DFT results

When the (311) surface of quaternary Heusler MnCoNiSn is calculated with r²SCAN, the surface energy is 1.76 J/m².
When the (110) surface of orthorhombic hafnium molybdenum nitride (HfMo2N4) in #58 is calculated with r²SCAN, the surface energy is 2.28 J/m².
We ran r²SCAN on the (010) surface of orthorhombic TiPd5Au4 intermetallic in #65 and found that its surface energy is 0.91 J/m².
When the (011) surface of monoclinic ruthenium gallium phosphide (Ru2GaP) in #4 is calculated with r²SCAN+rVV10, the surface energy is 2.24 J/m².
We ran r²SCAN on the (011) surface of orthorhombic SrCu2SiSe4 in #23 (remark: perhaps lowered by a distortion) and found that its surface energy is 0.34 J/m².
When the (120) surface of tetragonal Li2Ag8Pb5Mg5S20 in #82 is calculated with r²SCAN, the surface energy is 0.42 J/m².
When the (0001) surface of hexagonal cesium niobium oxide (CsNb3O6) in #189 is calculated with r²SCAN+rVV10 (remark: may be polar), the surface energy is 0.72 J/m².
When the (100) surface of orthorhombic iron nickel phosphide (FeNiP6) in #33 (ISPIN = 1) is calculated with r²SCAN, the surface energy is 0.91 J/m².